{"compound": "wurtzite cadmium sulphide", "system": "+2% uniaxial strain along [0001]", "lab value": "unstrained CdS (P63mc): a = 5.83 Å; unstrained CdS (greenockite, hexagonal, P63mc): density = 4.82 g/cm³", "method": "r²SCAN", "lattice constant a [Å]": 4.141, "lattice constant c [Å]": 6.909, "density [g/cm³]": 4.677, "mean distance to the nearest neighbour [Å]": 2.551, "shortest distance from S to its first shell of neighbours [Å]": 2.551, "longest distance from S to its first shell of neighbours [Å]": 2.563}
{"compound": "RuCoGaGe", "space_group": "F-43m", "method": "PBEsol", "bulk modulus [GPa]": 212}
{"compound": "In5GaAs2Sb4", "space_group": "C2", "system": "+1.5% biaxial strain in the (001) plane", "method": "SOGGA", "energy relative to the unstrained cell [meV/atom]": 3.350, "mean in-plane stress, positive in tension [GPa]": 1.168}
{"compound": "NiAl2", "space_group": "Fm-3m", "method": "PBEsol", "volume [Å³ per atom]": 14.9}
{"compound": "Ba2CaTe3", "space_group": "P-3m1", "method": "r²SCAN", "elastic Debye temperature [K]": 194.9}
{"compound": "BaSrZnAg", "space_group": "F-43m", "method": "r²SCAN", "energy of formation [eV per atom]": -0.18}
{"compound": "MgAg2SiSe4", "space_group": "I-42m", "system": "-1.5% uniaxial strain along [001]", "method": "TM", "energy relative to the unstrained cell [meV/atom]": 0.479, "uniaxial stress, positive in tension [GPa]": -0.395}
{"compound": "MgCuCd2Se4", "space_group": "I-42m", "method": "PBEsol", "elastic Debye temperature [K]": 168.8}
{"compound": "SrLa2YRu", "space_group": "P4/mmm", "method": "PBEsol", "resistivity times mean free path, ρλ (in the basal plane) [10⁻¹⁶ Ω m²]": 17.90, "resistivity times mean free path, ρλ (along c) [10⁻¹⁶ Ω m²]": 22.14, "Poisson's ratio (Hill average)": 0.305, "longitudinal speed of sound in a polycrystal [km/s]": 3.559, "transverse speed of sound in a polycrystal [km/s]": 1.884, "elastic Debye temperature [K]": 193.2}
{"compound": "BiTaO4", "space_group": "Cm", "method": "RPA@r²SCAN", "energy of formation [eV per atom]": -2.29}
{"compound": "Pb2GaNbO6", "space_group": "P4/mmm", "method": "MACE-MPA-0 (machine-learned potential)", "bulk modulus [GPa]": 160}
{"compound": "BaVBiO6", "space_group": "P312", "method": "evGW0@PBEsol", "calculated band gap [eV]": 2.54}
{"compound": "Nb3W", "space_group": "Pm-3n", "system": "+3.38% shear strain between [001] and [110]", "method": "optB86b-vdW", "density of states within about 0.2 eV of the Fermi level [states/eV per atom]": 1.207, "energy relative to the unstrained cell [meV/atom]": -0.181, "shear stress [GPa]": 0.108}
{"compound": "ordered MgSiP1.5Sb0.5", "space_group": "C2", "system": "on the lattice of Mg2Si2P3As", "method": "DD-r²SCANH", "calculated smallest direct gap [eV]": 1.609}
{"compound": "Rh2CuAl", "space_group": "P4mm", "method": "r²SCAN", "energy of formation [eV per atom]": -0.34}
{"compound": "Cu5Ge", "space_group": "R32", "method": "PBEsol", "resistivity times mean free path, ρλ (along c) [10⁻¹⁶ Ω m²]": 11.65}
{"compound": "cubic perovskite CsYbCl3", "space_group": "Pm-3m", "method": "BLYP+D3(BJ)", "remark": "doubtful", "mean electronic relative permittivity": 3.237, "long-wavelength refractive index (mean over directions)": 1.799}
{"compound": "BaMgSe2", "space_group": "Pmmn", "method": "PBEsol", "volume [Å³ per atom]": 28.0}
{"compound": "Ca2Li2SeTeF2", "space_group": "P4mm", "method": "r²SCAN", "density [g/cm³]": 3.809, "mean distance to the nearest neighbour [Å]": 2.477, "lattice constant a [Å]": 4.036, "lattice constant c [Å]": 9.061, "mean distance from the Li site to its 8 nearest neighbours [Å]": 2.744}
{"compound": "CaMgSeS", "space_group": "Amm2", "system": "-3.6% uniaxial strain along [010]", "method": "HSE06", "lowest optical phonon at the zone centre (negative if imaginary) [cm⁻¹]": -126.1}
{"compound": "Ag2Zn3", "space_group": "R-3m", "method": "r²SCAN+SOC", "density of states within about 0.2 eV of the Fermi level [states/eV per atom]": 0.205}
{"compound": "KBaAs", "space_group": "F-43m", "method": "PBEsol+D3(BJ)", "volume [Å³ per atom]": 36.5}
{"compound": "TiNiGe", "space_group": "Pnma", "system": "-0.75% biaxial strain in the (001) plane", "method": "r²SCAN", "volume [Å³ per atom]": 13.6}
{"compound": "CrP", "space_group": "Cmcm", "method": "LDA", "density of states within about 0.2 eV of the Fermi level [states/eV per atom]": 0.963, "mean Fermi velocity [10⁵ m/s]": 2.406}
{"compound": "Eu3Mg2Cu2P4", "space_group": "P-3m1", "method": "r²SCAN", "bulk modulus [GPa]": 68}
{"compound": "Pb5C4Ge", "space_group": "I-4", "method": "PBEsol", "volume [Å³ per atom]": 20.5}
{"compound": "PtCu2Al", "space_group": "P4/mmm", "method": "PBEsol", "remark": "without LO-TO splitting", "top optical phonon [cm⁻¹]": 283}
{"compound": "calcium metaborate", "space_group": "Cccm", "method": "r²SCAN", "remark": "without LO-TO splitting", "top optical phonon [cm⁻¹]": 1248}
{"compound": "PdFe8", "space_group": "I4/mmm", "method": "PBEsol+DMFT", "largest lasting moment of a d shell in the paramagnet [μB]": 2.165, "largest instantaneous moment of a d shell [μB]": 2.553}
{"compound": "Ni2PtPd", "space_group": "P4/mmm", "method": "PBEsol", "lowest optical phonon at the zone centre (negative if imaginary) [cm⁻¹]": 131.5}
{"compound": "HfCdZn", "space_group": "P4/nmm", "system": "on the lattice of HfAgZn", "method": "HSE06", "density of states within about 0.2 eV of the Fermi level [states/eV per atom]": 0.503}
{"compound": "Ca2SnGeTe4", "space_group": "P2/m", "method": "PBEsol", "remark": "without LO-TO splitting", "top optical phonon [cm⁻¹]": 194}